## La6S5 in C2/m
r²SCAN+rVV10 results
shortest La–S bond length: 2.88 Å

## Ba1 Bi2 Sn4 in C2/m
r²SCAN+rVV10 results
Vzz(Ba): 3.73 ×10²¹ V/m²
EFG asymmetry (Ba): 0.43
absolute value of eQV_zz/h at the barium nucleus: 21.3 MHz
highest NQR transition frequency for Ba: 11.0 MHz
Vzz(Bi): -52.2 ×10²¹ V/m²
EFG asymmetry (Bi): 0.97

## C1 Sc1 Si2 Y3 in Immm
r²SCAN results
Vzz(C): 1.15 ×10²¹ V/m²
EFG asymmetry (C): 0.11

## Se2 Si2 Zr5 in Cmce
r²SCAN results
bare conduction-electron plasma energy Ep: 1.60 eV
smallest principal value of unscreened ħω_p: 1.43 eV
lowest plasmon energy: 18.62 eV
plasmonic quality factor −ε1/ε2 at 633 nm: 0.01
solar absorptance at zero transmittance: 45 %
fraction of daylight transmitted by a 10-nm-thick film: 29 %

## Ca2AgAu4Sn3 in P-4m2
r²SCAN results
occupation n_5p per Sn atom: 3.3
normalized first moment of the occupied Sn 5p projected density of states about EF: -3.07 eV

## Zr2Co2Pt in P4/mbm
r²SCAN results
elastic constant C11: 237 GPa
elastic constant C12: 121 GPa
elastic constant C13: 133 GPa
elastic constant C33: 206 GPa
elastic constant C44: 76.9 GPa
elastic constant C66: 67.5 GPa

## Nb9WO25 in C2
r²SCAN+U results
occupation n_4d per Nb atom: 2.5
normalized first moment of the occupied Nb 4d projected density of states about EF: -6.29 eV
occupation n_5d per W atom: 3.1
normalized first moment of the occupied W 5d projected density of states about EF: -6.77 eV
occupation n_2p per O atom: 4.8
normalized first moment of the occupied O 2p projected density of states about EF: -5.13 eV

## Ac1 Cu1 O3 Rb1 in C2/m
r²SCAN+U results
enthalpy of formation: -2.19 eV/atom

## B4 S7 Sr1 in Pmn21
r²SCAN results
average Bader charge of Sr: 1.60 e
average Bader charge of B: 1.62 e
average Bader charge of S: -1.16 e

## Rb3 S6 Y2 Zr1 in C2/m
r²SCAN+rVV10 results
unscreened plasma frequency: 1.97 eV
RMS Fermi velocity: 3.10 ×10⁵ m/s
ρλ: 41.8 ×10⁻¹⁶ Ω m²
minimum plasma energy ħω_p: 1.26 eV
largest intraband plasma frequency: 2.25 eV
ρ0λ along the best axis: 32.6 ×10⁻¹⁶ Ω m²

## Ag1 Mn1 Sr1 Te3 in P21/m
r²SCAN+rVV10 results
occupation n_5p per Te atom: 4.9
normalized first moment of the occupied Te 5p projected density of states about EF: -2.55 eV

## Cr1 N1 O5 Ta2 in Pc
r²SCAN+U results
θCW: -20 K